Simulation summary

r²SCAN gives a defect pair of a F-on-O substitution and a Si-on-Ge substitution in α-quartz GeO2 [P3_121] (charge +1, C1 symmetry, local vibrational mode: the 2nd highest of 9) (remark: its lab check passed, but had no case like this; may lie within the host's longitudinal optical band) an isotope shift of the harmonic wavenumber (³⁰Si in place of ²⁸Si at the defect's Si) of -7.8 cm-1.
r²SCAN gives N on S's site next to a vacancy of S in 2H-WS2 [P63/mmc] (2H polytype, at the measured lattice, charge +1, C3v symmetry, local vibrational mode: the highest of 2, 2-fold degenerate) an isotope shift of the harmonic wavenumber (¹⁵N in place of ¹⁴N at the defect's N) of -24.1 cm-1.
r²SCAN gives B on Ga's site next to Mg on Ga's site in wurtzite GaN [P63mc] (charge 0, C1 symmetry, local vibrational mode: the 3rd highest of 9, mostly of atoms other than the defect's B) an isotope shift of the harmonic wavenumber (¹⁰B in place of ¹¹B at the defect's B) of 2.6 cm-1.
r²SCAN predicts that a defect pair of a B-on-Ga substitution and an O-on-As substitution in zinc-blende GaAs [F-43m] (charge -1, Cs symmetry, local vibrational mode: the 4th highest of 4) has an isotope shift of the harmonic wavenumber (¹⁰B in place of ¹¹B at the defect's B) of 9.8 cm-1 and an isotope shift of the harmonic wavenumber (¹⁸O in place of ¹⁶O at the defect's O) of -6.5 cm-1.
r²SCAN predicts that a defect pair of a C-on-O substitution and a Ge-on-Zr substitution in monoclinic ZrO2 [P2_1/c] (charge +2, at a 3-fold site of O, C1 symmetry, local vibrational mode: the 2nd highest of 2) (remark: its lab check passed, but had no case like this) has an isotope shift of the harmonic wavenumber (¹³C in place of ¹²C at the defect's C) of -32.8 cm-1 and an isotope shift of the harmonic wavenumber (¹⁸O in place of ¹⁶O at an O 1.29 Å from the defect's C) of -21.1 cm-1.